r2SCAN gives Ga₃AsSb₂ [#119] an atomic volume of 26.7 Å³ per atom. LDA gives full-Heusler MnCo₂Ge (-4.5% biaxial strain in the (001) plane, other dimensions held) a DOS within ~0.2 eV of EF of 0.534 states/eV per atom, a mean carrier speed at the Fermi energy of 3.424 10⁵ m/s, a near-EF spin polarization of 12.03 % and a largest local magnetic moment (spin contribution) of 2.770 μ_B. Experiment gives unstrained MnCo2Ge (Fm-3m) an ordered moment of 3.61 μB (for Mn, spin moment, neutron scattering). SevenNet-l3i5+D3(BJ) (machine-learned potential) gives Zn₃Se₂Te [#44] (+3% biaxial strain in the (001) plane) an atomic volume of 24.8 Å³ per atom. SOGGA gives In₃AlAsSb₃ [#6] (remark: doubtful: the gap is so narrow that the bands may be crossed or inverted) a theoretical band gap of 0.02 eV.